Crystal; Space group; System; Theory; Remark; Result
an O vacancy near the interface of amorphous HfO2 on amorphous InGaZn4O7; -; 6.6 Å into the amorphous InGaZn4O7 from interface 2, total charge 0, reaction: the O vacancy + H2 → 2 H on its cations; HSE06; "one path at one site in one model; not checked against measurements"; "initial-state energy on the reaction path, measured from the bare neutral site and isolated H2 0.96 eV; relative energy of the transition state (zero: separated neutral site and H2 gas molecule) 1.81 eV; relative energy of the final state (zero: separated neutral site and H2 gas molecule) 0.40 eV"
the gas-phase reaction RhF3 + NH3 → RhF2(NH2) + HF; -; -; ωB97M(2)//ωB97M-V; "not checked against measurements; the saddle lies below the separated products; the reactants first form a complex; the barrier from the reactants' complex may be much higher"; one-step barrier height in enthalpy at 298 K with respect to the free reactants -59.3 kJ/mol
SiH3(NMe2) adsorbed on bare Ge(100), with buckled dimers (p(2×2)); -; coverage 0.78 per nm², intact; r2SCAN+rVV10; -; "d_min(N_ads-Ge_surf) 2.13 angstrom; largest Si-N bond length change, adsorbed minus free molecule 0.104 angstrom; largest C-N bond length change, adsorbed minus free molecule 0.032 angstrom; largest Si-H bond length change, adsorbed minus free molecule -0.014 angstrom"
fluorinated (0001)-oriented alpha-phase Al2O3, fluorine areal density 10.2×10¹⁴ cm⁻²; -; reaction Al* + F* + SiI4(g) → AlI* + SiFI3(g) at a top Al atom (originally bonded to 3 F and 3 O), restructured surface, 1.37 nm² supercell; ωB97M-V//r2SCAN+rVV10; "not checked against measurements; the starting site has a lower form; the surface has many rebuilt forms, and lower ones may exist"; reaction energy of the ligand's uptake -0.38 eV
Al(CH3)2I(ads) → Al(CH3)2(ads) + I(ads) on the Mo(111) surface; -; -; rev-vdW-DF2; -; "TS Al···I distance (bond cleavage) 3.90 angstrom; magnitude of the imaginary vibrational wavenumber at the saddle point, slab kept rigid 32 1/cm; Bader charge on the adsorbate in the transition state (net) -0.31 e; ZPE correction to the forward barrier 0.01 eV"
Ti5Si3; P6_3/mcm; vacancy-mediated migration of Zn, substituting for Ti, as a complex with a vacant Ti site; optB86b-vdW on r2SCAN geometries; not checked against measurements; solute–vacancy binding energy (positive = attractive) 0.31 eV
6-atom iridium cluster supported on bare β-Mo2N(001); -; lowest-energy structure lying parallel to the surface; PBEsol; the flat form isn't level; "shortest Ir-Ir internuclear distance in the cluster 2.40 angstrom; distance to the nearest surface Mo atom 2.55 angstrom; sum of the Bader charges of the cluster atoms -3.08 e; net Hirshfeld spin moment of the cluster 0.0 μB; cluster–support adhesion energy, E_adh (gas-phase cluster fixed in the adsorbed geometry as reference, positive for binding) 24.30 eV"
amorphous SiO2 surface with an OH density of 4.1 nm⁻²; -; "reaction O-H* + Ru(EtCp)2 → O-Ru(EtCp)* + EtCpH (Ru(EtCp)2 = bis(ethylcyclopentadienyl)ruthenium) at a full inhibitor layer of butanoic acid (bound by nPrCOOH + OH* → C4H7O2* + H2O; 3.4 per nm²), less one molecule per cell,, simulation cell cross-section 1.45 nm²"; r2SCAN+rVV10; "not checked against measurements; an unconfirmed saddle; one patch of a glass that a learned potential made; the slab has a lower form"; "apparent barrier (transition state vs. separated reactants) 1.19 eV; transition-state energy relative to the adsorbed state 2.00 eV"